DD-PBE0 on HSE06 geometries predicts that the vacancy–Ge complex (Vac_{N}–Ge_{Si}) in beta-Si₃N₄ (charge -2, spin 1/2, on the N site with 3 Si at a mean 1.74 Å, about Cs symmetry, nucleus: Ge with 3 N at 2.01 to 2.15 Å and 2 Si at 2.43 Å, part of the defect and with the most spin) has a quadrupole coupling eQVzz/h of ⁷³Ge of 44.4 MHz and a net spin on the atom (in its Voronoi cell) of 0.339 electrons.
r2SCAN with HSE06 band edges gives a substitutional Bi impurity at the Zr site (Bi_{Zr}) in m-ZrO₂ (remark: spin-orbit coupling matters here, and is left out; the host's gap may be too narrow; this method missed its lab check) a transition level above valence band (+1/-1) of 1.98 eV and a transition level below conduction band (+1/-1) of 3.23 eV.
transition-state theory on optB88-vdW//r2SCAN+rVV10 gives BCl3 adsorbed on pristine Si(100) with tilted dimers in a p(2×2) arrangement (1.18 nm² supercell, gas pressure 10 Pa) (remark: not checked against measurements) a log10 of the equilibrium fractional coverage by the intact molecule, ignoring reactions (250 °C) of -2.3.
RPBE predicts that pseudomorphic Os/V(100) (remark: the same calculation in r2SCAN+rVV10 missed its lab check on wetting; the slab's magnetism may be an artefact) has an energy per atom to add monolayer 1 from the unstrained bulk metal (negative if it wets) of -0.37 eV, an energy per atom to add monolayer 2 from the unstrained bulk metal of 1.10 eV, an energy per atom to add monolayer 3 from the unstrained bulk metal of 0.38 eV, a change in surface energy from the first monolayer, against the bulk metal of -0.65 J/m², a binding energy per atom of the first monolayer against free atoms (positive if bound) of 7.96 eV and an energy per atom to bury the first monolayer under the substrate's top layer of -0.38 eV.